At the rev-vdW-DF2 level, YZr2Rh2Pt (space group I4/mmm) (remark: doubtful: it includes the strain energy of another functional's geometry) shows a ΔH_mix relative to YZr₂Rh₃ (P4/mmm) and YZr₂Pt₃ (P4/mmm) of -2.785 meV per atom.